Computed values

| formula | case | theory | remark | adsorption energy difference from the bare surface (positive if weaker) [eV] |
|---|---|---|---|---|
| SiH$_{3}$ adsorbed at Ni/Si-terminated NiSi(111) with 1.9 nm⁻² of pre-adsorbed Me-amd | 1.54 nm² cell, Me-amd: N,N'-dimethylacetamidinate | optB88-vdW//rev-vdW-DF2 | the same calculation in rev-vdW-DF2 missed its lab check on clean surfaces; the layer rearranges into a higher form than its reference, and a lower one may exist; the search may have missed a lower arrangement of the layer; the clean surface's cell may differ in width | 0.18 |
| atomic H adsorbed on Rh(211) precovered with 10.1 H per nm² | 1.78 nm² cell | rev-vdW-DF2 | this method missed its lab check on clean surfaces; the clean surface's cell may differ in width | 0.16 |
| TiCl4 adsorbed on Si-terminated C54-TiSi2(111) precovered with 5.9 I per nm² | 1.36 nm² cell | RPBE//rev-vdW-DF2 | the same calculation in rev-vdW-DF2 missed its lab check on clean surfaces; the layer has a lower arrangement that the search missed; it binds differently on the clean surface | -0.21 |
| Ru(CO)$_{4}$ adsorbed on CsCl-type RuSi(110), Ru/Si termination, I precoverage 4.1 nm⁻² | periodic surface cell of 0.97 square nanometres | rev-vdW-DF2 | this method missed its lab check on clean surfaces; it may split as it lands | 1.01 |
| AlH3(N(CH3)3) adsorbed on Al-terminated RuAl(100) precovered with 2.5 (EtCp) per nm² | periodic surface cell of 1.61 square nanometres | r²SCAN+rVV10//rev-vdW-DF2 | the same calculation in rev-vdW-DF2 missed its lab check on clean surfaces; the layer rearranges into a higher form than its reference, and a lower one may exist; the search may have missed a lower arrangement of the layer; the clean surface's cell may differ in width | 0.48 |
| Co(acac)3 adsorbed on Co/Si-terminated CoSi(100) precovered with 10.2 H per nm² | 1.56 nm² cell, acac: acetylacetonate | RPBE//rev-vdW-DF2 | the same calculation in rev-vdW-DF2 missed its lab check on clean surfaces; it binds differently on the clean surface | -0.40 |
| Si3H8 adsorbed on Si-terminated MnP-type RhSi(011) (axes b < a < c) precovered with 4.4 PF3 per nm² | 1.58 nm² cell | rev-vdW-DF2 | this method missed its lab check on clean surfaces; it may split as it lands; an adsorbed state may be short-lived; it binds differently on the clean surface | 0.72 |
| Ru(CO)2 adsorbed on Ru(0001) precovered with 3.9 N per nm² | 1.02 nm² cell | r²SCAN+rVV10//rev-vdW-DF2 | the same calculation in rev-vdW-DF2 missed its lab check on clean surfaces; a ligand is bound by another atom than usual; the search may have missed a lower arrangement of the layer | 0.68 |